Calculated properties

In experiments on Ti3AlC2 (P63/mmc), the longitudinal speed of sound is 8880 m/s (312 MAX phase), the transverse speed of sound is 5440 m/s (312 MAX phase) and the Debye temperature is 765 K (312 MAX phase, calorimetric). With DFT (r2SCAN), we obtain for alpha-Ti₃AlC₂ (remark: metallic, and in good metals electrons carry most of the heat) an electronic thermal conductivity by Wiedemann Franz at 300 K of 43 W/(m K), a bulk over shear modulus of 1.22, a longitudinal sound speed of 9.09 km/s, a transverse sound speed of 5.69 km/s, a mean sound speed of 6.27 km/s, a Debye temperature of 801 K and a minimum lattice thermal conductivity of 2.1 W/(m K).

Calculations on Ti2VC3 (Immm) with DFT (r2SCAN) (remark: metallic, and in good metals electrons carry most of the heat) yield an electronic thermal conductivity by Wiedemann Franz at 300 K of 26 W/(m K), a bulk over shear modulus of 1.35, a longitudinal sound speed of 10.4 km/s, a transverse sound speed of 6.34 km/s, a mean sound speed of 7.00 km/s, a Debye temperature of 978 K and a minimum lattice thermal conductivity of 2.8 W/(m K).

With DFT (r2SCAN), we obtain for ZrCuGeAs (P4/nmm) (remark: metallic, and in good metals electrons carry most of the heat) an electronic thermal conductivity by Wiedemann Franz at 300 K of 42 W/(m K), a bulk over shear modulus of 1.64, a longitudinal sound speed of 5.52 km/s, a transverse sound speed of 3.20 km/s, a mean sound speed of 3.55 km/s, a Debye temperature of 414 K and a minimum lattice thermal conductivity of 1.0 W/(m K).

With DFT (r2SCAN), we obtain for CaHfPt2 (P4/mmm) (remark: metallic, and in good metals electrons carry most of the heat) an electronic thermal conductivity by Wiedemann Franz at 300 K of 51 W/(m K), a bulk over shear modulus of 2.48, a longitudinal sound speed of 3.61 km/s, a transverse sound speed of 1.85 km/s, a mean sound speed of 2.07 km/s, a Debye temperature of 227 K and a minimum lattice thermal conductivity of 0.55 W/(m K).

With DFT (r2SCAN), we obtain for BiNiSe (No. 198) (remark: metallic, and in good metals electrons carry most of the heat) an electronic thermal conductivity by Wiedemann Franz at 300 K of 18 W/(m K), a bulk over shear modulus of 1.95, a longitudinal sound speed of 3.98 km/s, a transverse sound speed of 2.19 km/s, a mean sound speed of 2.45 km/s, a Debye temperature of 268 K and a minimum lattice thermal conductivity of 0.63 W/(m K).

With DFT (r2SCAN), we obtain for NbCo₂Rh (No. 123) (remark: metallic, and in good metals electrons carry most of the heat) an electronic thermal conductivity by Wiedemann Franz at 300 K of 72 W/(m K), a bulk over shear modulus of 2.07, a longitudinal sound speed of 5.91 km/s, a transverse sound speed of 3.20 km/s, a mean sound speed of 3.57 km/s, a Debye temperature of 452 K and a minimum lattice thermal conductivity of 1.2 W/(m K).

With DFT (r2SCAN), we obtain for TiNb₃B₄ (No. 25) (remark: metallic, and in good metals electrons carry most of the heat) an electronic thermal conductivity by Wiedemann Franz at 300 K of 50 W/(m K), a bulk over shear modulus of 1.26, a longitudinal sound speed of 8.82 km/s, a transverse sound speed of 5.48 km/s, a mean sound speed of 6.04 km/s, a Debye temperature of 803 K and a minimum lattice thermal conductivity of 2.2 W/(m K).

With DFT (r2SCAN), we obtain for Sc4In2CN (P-3m1) (remark: metallic, and in good metals electrons carry most of the heat) an electronic thermal conductivity by Wiedemann Franz at 300 K of 27 W/(m K), a bulk over shear modulus of 1.45, a longitudinal sound speed of 6.12 km/s, a transverse sound speed of 3.67 km/s, a mean sound speed of 4.06 km/s, a Debye temperature of 463 K and a minimum lattice thermal conductivity of 1.1 W/(m K).